Computed values

Formula; Space group; Theory; Result
LaScSi; P4/nmm; r²SCAN; "lanthanum 5d density of states at the Fermi energy per eV per lanthanum atom 0.64; lanthanum 4f density of states at the Fermi energy per eV per lanthanum atom 0.069; scandium 3d density of states at the Fermi energy per eV per scandium atom 0.82; silicon 3p density of states at the Fermi energy per eV per silicon atom 0.092"
VNi6Al3; P21/m; r²SCAN; "vanadium 3d density of states at the Fermi energy per eV per vanadium atom 1.11; nickel 3d density of states at the Fermi energy per eV per nickel atom 0.55; aluminum 3p density of states at the Fermi energy per eV per aluminum atom 0.25"
Ni3GeSe5; P2/m; r²SCAN; "nickel 3d density of states at the Fermi energy per eV per nickel atom 0.36; germanium 4s density of states at the Fermi energy per eV per germanium atom 0.099; germanium 4p density of states at the Fermi energy per eV per germanium atom 0.17; selenium 4p density of states at the Fermi energy per eV per selenium atom 0.19"
BiRh2Mg; P4/mmm; r²SCAN; "rhodium 4d density of states at the Fermi energy per eV per rhodium atom 0.36; bismuth 6s density of states at the Fermi energy per eV per bismuth atom 0.079; bismuth 6p density of states at the Fermi energy per eV per bismuth atom 0.23"
La5Si3C; P6_3/mcm; r²SCAN; "lanthanum 5d density of states at the Fermi energy per eV per lanthanum atom 0.66; lanthanum 4f density of states at the Fermi energy per eV per lanthanum atom 0.11; silicon 3p density of states at the Fermi energy per eV per silicon atom 1.13; carbon 2p density of states at the Fermi energy per eV per carbon atom 0.88"
Ga4Ir3RhLa2; P-4m2; r²SCAN; "lanthanum 5d density of states at the Fermi energy per eV per lanthanum atom 0.44; lanthanum 4f density of states at the Fermi energy per eV per lanthanum atom 0.068; rhodium 4d density of states at the Fermi energy per eV per rhodium atom 0.19; iridium 5d density of states at the Fermi energy per eV per iridium atom 0.39; gallium 4s density of states at the Fermi energy per eV per gallium atom 0.054; gallium 4p density of states at the Fermi energy per eV per gallium atom 0.31"
Y2Zr3Ni4; P21/c; r²SCAN; "yttrium 4d density of states at the Fermi energy per eV per yttrium atom 0.77; zirconium 4d density of states at the Fermi energy per eV per zirconium atom 1.07; nickel 3d density of states at the Fermi energy per eV per nickel atom 0.35"
Ce2AgP2N; C2/m; r²SCAN; "cerium 5d density of states at the Fermi energy per eV per cerium atom 0.084; cerium 4f density of states at the Fermi energy per eV per cerium atom 2.67; silver 4d density of states at the Fermi energy per eV per silver atom 0.022; phosphorus 3p density of states at the Fermi energy per eV per phosphorus atom 0.051; nitrogen 2p density of states at the Fermi energy per eV per nitrogen atom 0.020"
C15 Al2Sc; -; r²SCAN; "scandium 3d density of states at the Fermi energy per eV per scandium atom 1.03; aluminum 3p density of states at the Fermi energy per eV per aluminum atom 0.23"
Ni2FeP; Pnma; r²SCAN; "iron 3d density of states at the Fermi energy per eV per iron atom 0.54; nickel 3d density of states at the Fermi energy per eV per nickel atom 0.35; phosphorus 3p density of states at the Fermi energy per eV per phosphorus atom 0.21"
SnIn2Ni3; P6/mmm; r²SCAN; "nickel 3d density of states at the Fermi energy per eV per nickel atom 0.77; indium 5s density of states at the Fermi energy per eV per indium atom 0.031; indium 5p density of states at the Fermi energy per eV per indium atom 0.35; tin 5s density of states at the Fermi energy per eV per tin atom 0.041; tin 5p density of states at the Fermi energy per eV per tin atom 0.31"
Au3Pt5; Cmmm; r²SCAN; "platinum 5d density of states at the Fermi energy per eV per platinum atom 1.13; gold 5d density of states at the Fermi energy per eV per gold atom 0.24"
Bi2NiSr; P4/nmm; r2SCAN+rVV10; "strontium 4d density of states at the Fermi energy per eV per strontium atom 0.48; nickel 3d density of states at the Fermi energy per eV per nickel atom 0.83; bismuth 6s density of states at the Fermi energy per eV per bismuth atom 0.022; bismuth 6p density of states at the Fermi energy per eV per bismuth atom 0.53"
In3Cr2Cl7; C2/m; r2SCAN+U+rVV10; "indium 5s density of states at the Fermi energy per eV per indium atom 0.001; indium 5p density of states at the Fermi energy per eV per indium atom 0.003; chromium 3d density of states at the Fermi energy per eV per chromium atom 0.32; chlorine 3p density of states at the Fermi energy per eV per chlorine atom 0.022"
Zn5Cu4V; P4/mmm; r²SCAN; "vanadium 3d density of states at the Fermi energy per eV per vanadium atom 0.70; copper 3d density of states at the Fermi energy per eV per copper atom 0.068; zinc 3d density of states at the Fermi energy per eV per zinc atom 0.008"
In2Mg4N; I4_1/amd; r²SCAN; "indium 5s density of states at the Fermi energy per eV per indium atom 0.022; indium 5p density of states at the Fermi energy per eV per indium atom 0.33; nitrogen 2p density of states at the Fermi energy per eV per nitrogen atom 0.062"
Fe5Pt4Au; P4/mmm; r²SCAN; "iron 3d density of states at the Fermi energy per eV per iron atom 0.81; platinum 5d density of states at the Fermi energy per eV per platinum atom 0.23; gold 5d density of states at the Fermi energy per eV per gold atom 0.17"
Ta4Cr2PdSe12; C2/m; r2SCAN+rVV10; "palladium 4d density of states at the Fermi energy per eV per palladium atom 0.076; chromium 3d density of states at the Fermi energy per eV per chromium atom 0.35; tantalum 5d density of states at the Fermi energy per eV per tantalum atom 0.67; selenium 4p density of states at the Fermi energy per eV per selenium atom 0.086"
Sn4RhFe; I422; r²SCAN; "iron 3d density of states at the Fermi energy per eV per iron atom 0.92; rhodium 4d density of states at the Fermi energy per eV per rhodium atom 0.68; tin 5s density of states at the Fermi energy per eV per tin atom 0.089; tin 5p density of states at the Fermi energy per eV per tin atom 0.26"
InZrHf4; C2/m; r²SCAN; "hafnium 5d density of states at the Fermi energy per eV per hafnium atom 1.01; zirconium 4d density of states at the Fermi energy per eV per zirconium atom 1.33; indium 5s density of states at the Fermi energy per eV per indium atom 0.037; indium 5p density of states at the Fermi energy per eV per indium atom 0.24"
PdFe3As8; P2/m; r²SCAN; "iron 3d density of states at the Fermi energy per eV per iron atom 0.51; palladium 4d density of states at the Fermi energy per eV per palladium atom 0.085; arsenic 4s density of states at the Fermi energy per eV per arsenic atom 0.010; arsenic 4p density of states at the Fermi energy per eV per arsenic atom 0.11"
PdNi2Y6; Immm; r²SCAN; "yttrium 4d density of states at the Fermi energy per eV per yttrium atom 0.91; nickel 3d density of states at the Fermi energy per eV per nickel atom 0.29; palladium 4d density of states at the Fermi energy per eV per palladium atom 0.16"
Au2Ca; Imma; r²SCAN; "calcium 3d density of states at the Fermi energy per eV per calcium atom 0.25; gold 5d density of states at the Fermi energy per eV per gold atom 0.047"
Rh3Sr4C5; C2/m; r²SCAN; "strontium 4d density of states at the Fermi energy per eV per strontium atom 0.18; rhodium 4d density of states at the Fermi energy per eV per rhodium atom 0.36; carbon 2p density of states at the Fermi energy per eV per carbon atom 0.14"